harmonic transition-state theory on r2SCAN+rVV10//rev-vdW-DF2 predicts that the surface reaction CH₂CHCH_ads → C₂H₂_ads + CH₂_ads on NiAl(100), Al termination (remark: the same calculation in rev-vdW-DF2 missed its lab check on barriers) has a base-10 logarithm of the forward reaction rate constant in s⁻¹ at 200 °C of 1.1, a base-10 logarithm of the forward reaction rate constant in s⁻¹ at 300 °C of 3.2, a base-10 logarithm of the forward reaction rate constant in s⁻¹ at 400 °C of 4.8 and a log₁₀(k_−1/s⁻¹), reverse step, per site with θ = 1 for each reacting adsorbate, T = 300 °C of -1.1.

LAK on r2SCAN geometries gives hexagonal SiC (4H, P6₃mc) containing 3.8×10²⁰ In atoms/cm³ in place of 0.781% of the Si atoms (ordered neutral h-site dopants, 4 C neighbors, undoped-host lattice (r2SCAN), site sym. 3m, w/o SOC) (remark: not checked against measurements; another form is close in energy, and other methods may prefer it; its carriers are neither clearly free nor bound) a net magnetisation per impurity atom of 0.65 μB, a local spin moment m_In of 0.05 μB and a spin magnetic moment on the atoms coordinating In of 0.17 μB.

r2SCAN-D4//ωB97X-D3(BJ) (ωB97X-V for some structures) predicts that the post-reaction complex of the ligand exchange MoO(CH₃)₂Cl₂ + Al(CH₃)₃ → MoO(CH₃)₃Cl + Al(CH₃)₂Cl in the gas phase (2S+1 = 1) (remark: not checked against measurements) has an enthalpy minus the summed enthalpies of the isolated reactants, all at 298 K of -138.4 kJ mol⁻¹.

r2SCAN+rVV10 predicts that (1,5-cyclooctadiene)(ethylcyclopentadienyl)iridium adsorbed on bare Ir(111) (coverage 0.63 per nm², intact) (remark: partly dissociated, with a bond stretched by over 18%) has a surface preparation energy (distortion to the adsorption geometry) of 0.36 eV, a deformation energy of the adsorbate of 5.05 eV, an adsorbate-surface interaction energy relative to the deformed fragments of -7.18 eV and a ΔEc,nl on adsorption (nonlocal dispersion term) of -1.33 eV.

PBEsol on rescaled r2SCAN geometries predicts that the Brᵢ defect in ScAl₃ (Pm3̄m, no. 221) (Br kicks out one Al and occupies its site, Br₂ partial pressure of 1 bar, neglecting compound formation) (remark: not checked against measurements) has a log₁₀ ceq (dissolved Br atoms per host atom, T = 100 °C) of -59.3, a log₁₀ ceq (dissolved Br atoms per host atom, T = 400 °C) of -34.5 and a log₁₀ ceq (dissolved Br atoms per host atom, T = 800 °C) of -23.0.

DD-RSH-CAM predicts that the In_Ga defect in AlGa₇As₈ (F4̄3m, no. 216) (ordered-alloy host, Wyckoff position 24g, coordinated by 4 As atoms (mean bond length 2.46 Å)) has a dNN(In–As) at q = 0 of 2.58 Å and a distance of the In atom from the lattice site, charge 0 of 0.02 Å.

HSE06 (relaxed in HSE06) predicts that H_i in a-In-Sc-O (In:Sc = 5:1) (remark: a learned potential made the glass; not checked against measurements; the RPA puts such levels lower in energy) has a width (standard deviation) of the distribution of (+1/-1) transition levels over sites (charge -1 limited to the hydride form) of 0.17 eV.

DFT (LDA) gives In-substituted perovskite SrHfO₃ (1 In_Hf + 1 H_i per 8 f.u.) (most stable configuration found, fully relaxed, P1 symmetry, pseudocubic a ≤ b ≤ c) (remark: the same calculation in r2SCAN+rVV10 missed its lab check) a polar soft-mode frequency ωSM along a of 236 1/cm, a soft-mode wavenumber along b of 206 1/cm, a soft-mode frequency along the c axis of 190 1/cm, a soft-mode share of the a-axis lattice permittivity of 0.12, a soft-mode dielectric strength normalised to the sum over all polar phonons (E ∥ b) of 0.12 and a c-axis soft-mode contribution normalized to the c-axis ionic dielectric constant of 0.27.

RPBE//rev-vdW-DF2 gives the reaction NiCl₂* + H* → NiCl* + HCl* on Ni/Si-terminated NiSi(111) precovered with 2.6 H per nm² (supercell area of 1.16 nm²) (remark: this method puts whole depositions too far uphill; the layer rearranges into a higher form than its reference, and a lower one may exist; it may split as it lands) a ΔEr (each adsorbed species calculated separately) of 0.66 eV.

DFT (r2SCAN) gives an In atom (neighbours O at 2.02, 2.05, 2.06, 2.22 and 2.30 Å; nearest metal Zn at 2.84 Å; 3.43 Å from the defect) at an O vacancy (charge +2; the missing O was bonded to 2 In and 2 Zn; nearest metals In at 2.2 Å, Zn at 2.5 Å, Zn at 2.5 Å, Zn at 2.9 Å and Zn at 3.2 Å) in amorphous InGaZnO_x (In/Ga/Zn molar ratio 5/1/6) (remark: such values missed their lab check, which had only other elements; a learned potential made the glass; includes a lasting rearrangement of the glass) a ¹¹⁵In NMR quadrupolar coupling parameter C_Q of 253 MHz and an EFG asymmetry parameter η of 0.38.

rev-vdW-DF2 predicts that Co/Si-terminated CoSi₂(110) with adsorbed CH₃NC(CH₃)NCH has a minimum adsorbate–surface C–Si distance of 1.89 Å, a minimum adsorbate–surface N–Co distance of 2.00 Å, a minimum adsorbate–surface N–Si distance of 1.83 Å, a r_max(C–N), adsorbate-internal bonds of 1.46 Å and a C–C bond length in the adsorbate of 1.50 Å.

r2SCAN+rVV10 on rev-vdW-DF2 geometries predicts that an ordered monolayer of the carboxylic acid C13H26O2 (R-COOH → RCOO* + ½ H2, R = dodecyl) on clean niobium (110) surface (3.72 molecules/nm², 2 per cell) (remark: not checked against measurements) has a bare-substrate work function of 4.66 eV.